Simulation summary

[HSE06 on r²SCAN geometries] amorphous In-Ga-Zn-O (In:Ga:Zn = 4:1:1), O atom (bonded to 2 In, 1 Ga and 1 Zn at 1.90 to 2.27 Å), defect-free, quenched sample 1 (remark: such values missed their lab check; a learned potential made the glass; the sign means little, as η is near 1): C_Q(¹⁷O) = 2.65 MHz
[r²SCAN with semicore states] low-density non-crystalline InGaZnO4 (mass density 5.53 g/cm³), O atom (bonded to 3 In and 1 Zn at 2.08 to 2.18 Å), defect-free, quenched sample 5 (remark: such values missed their lab check; a learned potential made the glass): C_Q(¹⁷O) = 1.41 MHz
[LAK on r²SCAN geometries] amorphous In-Ga-Zn-O (In:Ga:Zn = 1:3:2), O atom (bonded to 2 In and 1 Ga; 2.90 Å from the defect) at an O vacancy holding two H (charge +2; as one H on metal and a hydroxyl; the missing O was bonded to 2 In and 1 Ga; nearest metals Ga at 1.9 Å, In at 2.1 Å, In at 2.2 Å, Ga at 3.2 Å and Ga at 3.2 Å) (remark: such values missed their lab check; a learned potential made the glass): C_Q(¹⁷O) = 4.68 MHz
[DFT (r2SCAN)] amorphous indium gallium oxide with an atomic In:Ga ratio of 3:1, O atom (bonded to 3 In; 3.42 Å from the defect) at an O vacancy (charge 0; the missing O was bonded to 1 In and 2 Ga; nearest metals Ga at 1.6 Å, Ga at 1.9 Å, In at 2.0 Å, Ga at 3.2 Å and In at 3.2 Å) (remark: such values missed their lab check; a learned potential made the glass): C_Q(¹⁷O) = 5.35 MHz, electric field gradient asymmetry parameter = 0.33